crystal & space group & case & functional & remark & result & experiment \\
\hline
Zn2SiO4 & I-42d & -3% uniaxial strain along [001], other dimensions held & PBEsol & - & lowest ω$_{opt}$(Γ) (< 0 if imaginary) 97.68 cm^-1; direction-averaged optical dielectric constant 3.471; orientationally averaged refractive index in the long-wavelength limit 1.863; optical anisotropy Δn (n$_e$ − n$_o$) -0.036 & unstrained Zn2SiO4 (willemite): refractive index = 1.691 (natural mineral); unstrained Zn2SiO4 (willemite, R-3): size of the birefringence = 0.03 (at 589 nm) \\
Cr6AlSi & P4/mmm & - & PET-OMat-S (machine-learned potential) & - & lowest ω$_{opt}$(Γ) (< 0 if imaginary) 166.5 cm^-1 & - \\
ordered Sc$_{0.25}$In$_{0.25}$Al$_{0.5}$N & P3m1, trigonal & - & PET-OMat-S (machine-learned potential) & - & lowest ω$_{opt}$(Γ) (< 0 if imaginary) 89.34 cm^-1 & - \\
ordered Zn$_{0.2}$Hg$_{0.8}$Se$_{0.4}$Te$_{0.6}$ & I-4m2, tetragonal & - & PBEsol & - & lowest ω$_{opt}$(Γ) (< 0 if imaginary) 16.35 cm^-1 & - \\
CuNiSn & P-62m, hexagonal & - & MACE-MPA-0 (machine-learned potential) & - & lowest ω$_{opt}$(Γ) (< 0 if imaginary) 27.13 cm^-1 & - \\
CaNiCl$_6$ & R-3, rhombohedral & - & PBEsol & - & lowest ω$_{opt}$(Γ) (< 0 if imaginary) 90.26 cm^-1 & - \\
FrMnSb & P4/nmm, tetragonal & - & PBEsol & - & lowest ω$_{opt}$(Γ) (< 0 if imaginary) 38.07 cm^-1 & - \\
C8H18N2O4 & C2/m & at 3 GPa & rVV10 & - & lowest ω$_{opt}$(Γ) (< 0 if imaginary) -98.12 cm^-1 & - \\
YAgCuZn & F-43m & - & PET-OMat-S (machine-learned potential) & - & lowest ω$_{opt}$(Γ) (< 0 if imaginary) 69.44 cm^-1 & - \\
LiP$_3$O$_8$ & C2/m, monoclinic & - & SevenNet-0 (machine-learned potential) & - & lowest ω$_{opt}$(Γ) (< 0 if imaginary) -105.6 cm^-1 & - \\
BaCa$_2$GaO$_4$F & I4/mcm, tetragonal & - & SevenNet-l3i5+D3(BJ) (machine-learned potential) & - & lowest ω$_{opt}$(Γ) (< 0 if imaginary) 89.04 cm^-1 & - \\
TiAg$_2$Al & P4/mmm, tetragonal & with the lattice vectors of TiCu$_2$Al & HSE06 & - & lowest ω$_{opt}$(Γ) (< 0 if imaginary) 130.1 cm^-1 & - \\
In$_4$Ga$_2$N$_3$As$_3$ & P-4m2, tetragonal & - & PBEsol & - & lowest ω$_{opt}$(Γ) (< 0 if imaginary) 28.08 cm^-1 & - \\
CS$_2$ & P4$_2$/mnm, tetragonal & - & HSE06+D3 & - & lowest ω$_{opt}$(Γ) (< 0 if imaginary) 37.24 cm^-1 & - \\
Zr3Pd4Sb4 & I-42m & - & PET-MAD-S 1.6 (machine-learned potential) & - & lowest ω$_{opt}$(Γ) (< 0 if imaginary) 73.43 cm^-1 & - \\
ScSeS & P-1, triclinic & - & r2SCAN & - & lowest ω$_{opt}$(Γ) (< 0 if imaginary) 88.11 cm^-1; direction-averaged optical dielectric constant 9.993; orientationally averaged refractive index in the long-wavelength limit 3.161 & - \\
Sn$_5$Si$_4$C$_3$ & Pm, monoclinic & - & PET-OMat-S (machine-learned potential) & - & lowest ω$_{opt}$(Γ) (< 0 if imaginary) 55.13 cm^-1 & - \\
ZrCuAl & P-62m, hexagonal & - & PET-OMAD-S (machine-learned potential) & - & lowest ω$_{opt}$(Γ) (< 0 if imaginary) 139.1 cm^-1 & - \\
Cr$_3$Rh$_7$ & C2/m, monoclinic & - & PBEsol & not the ground state & lowest ω$_{opt}$(Γ) (< 0 if imaginary) 112.6 cm^-1 & - \\
La2CI2 & P-3m1 & - & SevenNet-l3i5+D3(BJ) (machine-learned potential) & - & lowest ω$_{opt}$(Γ) (< 0 if imaginary) 46.84 cm^-1 & - \\
InAu$_3$O$_6$ & P-1, triclinic & - & PBEsol & doubtful: it relaxed to a cell whose proportions differ from the given one's by over 8% & lowest ω$_{opt}$(Γ) (< 0 if imaginary) 74.16 cm^-1; direction-averaged optical dielectric constant 7.622; orientationally averaged refractive index in the long-wavelength limit 2.761 & - \\
LaAgO & P4/nmm, tetragonal & - & MACE-MPA-0 (machine-learned potential) & - & lowest ω$_{opt}$(Γ) (< 0 if imaginary) 50.08 cm^-1 & - \\
LaPdPb & P-6m2, hexagonal & - & PET-OMAD-S (machine-learned potential) & - & lowest ω$_{opt}$(Γ) (< 0 if imaginary) 51.69 cm^-1 & - \\
Ni$_2$AuIn$_2$ & P3m1, trigonal & - & MACE-MPA-0 (machine-learned potential) & - & lowest ω$_{opt}$(Γ) (< 0 if imaginary) 76.12 cm^-1 & - \\